Computed values

Formula & Space group & Theory & Remark & Heat of formation [eV per atom] \\
\hline
ordered In$_{0.25}$Al$_{0.75}$As$_{0.25}$Sb$_{0.75}$ & Cm & hybrid DFT (HSE06) & - & -0.3 \\
ordered Ba$_{0.75}$Sr$_{0.25}$O & Amm2 & DFT (r2SCAN) & - & -2.7 \\
Pd4Cu3Al2 & P-3m1 & r2SCAN+SOC & doubtful: it includes the strain energy of another functional's geometry & -0.5 \\
La3CrAlS7 & P63 & DFT (PBEsol) & - & -1.8 \\